Crystal; Space group; Method; ε_elec from r2SCAN; lab value
Lu3Sb5O12; I-43m; r²SCAN; 4.74; -
Mg3Te2Se; Cc; r²SCAN; 4.79; -
Cu3ScSe3; R-3; r²SCAN; 11.97; -
tetraphosphorus trisulfide; Pnma; r²SCAN; 4.65; -
AgInS2; Pna21; r²SCAN; 6.45; -
beryllium aluminum oxide; Pnma; r²SCAN; 2.99; -
Zn2Te3O8; C2/c; r²SCAN; 4.06; -
CuBeGaSe3; Cm; r²SCAN; 7.68; -
MgSc2O4; Fd-3m; r²SCAN; 3.71; -
Cd3(TeO3)2Cl2; C2/m; r²SCAN; 3.75; -
BaZn2O3; Immm; r²SCAN; 4.36; -
titanium(IV) oxysulfate; Pnma; r²SCAN; 3.70; -
ZnAlSbTe; Pmn21; r²SCAN; 9.05; -
InAsO3; R3m; r²SCAN; 3.54; -
Cd3Se2S; Cc; r²SCAN; 6.17; -
ScAlCO; P63mc; r²SCAN; 7.02; -
Mg2ZnTe3; Cc; r²SCAN; 5.76; -
zinc blende gallium(III) nitride; -; r²SCAN; 5.52; electronic permittivity 5.3 (zincblende, 300 K)
GaAl2N3; Cm; r²SCAN; 4.57; -
AgCuAl2Te4; I-4; r²SCAN; 8.16; -
wurtz-stannite CZSiS; -; r²SCAN; 6.72; -
ordered Mg0.5Hg0.5Te0.25Se0.75; C2; r²SCAN; 6.79; -
CuAl3As2Te2; P-4m2; r²SCAN; 8.51; -
ordered In1.5Ga0.5O3; R-3; r²SCAN; 4.21; -